HSE06-D3//r²SCAN+rVV10 predicts that AlMe3 adsorbed on bare α-MoO3(010) (coverage 0.77 per nm², intact) (remark: not checked against measurements; the gap nearly closes, so it's sensitive to the cell and method; at best metastable, as a reacted form is lower in r2SCAN+rVV10) has an adsorption energy relative to ½ Al2Me6 of -0.15 eV. r²SCAN+rVV10 in VASP gives the BH3/TiN(100) adsorption system with a bare substrate (coverage 0.86 per nm², intact) (remark: this method missed its lab check) an energy of adsorption from half an isolated B2H6 molecule of -1.44 eV. r²SCAN+rVV10 predicts that the reaction AlCH3(g) → AlCH3* (adsorption of a growth species) on Ga-adatom-stabilized clean GaN(0001)-(2×2) surface (1.05 nm² cell) (remark: not checked against measurements) has an energy of the adsorbed system relative to the separated surface and adsorbate of -3.15 eV. rev-vdW-DF2//r²SCAN+rVV10 gives AlMe3 adsorbed on amorphous Si2N2O with 1.7 NH2, 3.4 OH and 3.4 NH per nm² (coverage 0.85 per nm², intact) (remark: not checked against measurements; one small patch, and a learned potential made the glass; the surface is metastable, as it has a lower form) an adsorption energy relative to ½ Al2Me6 of -0.79 eV.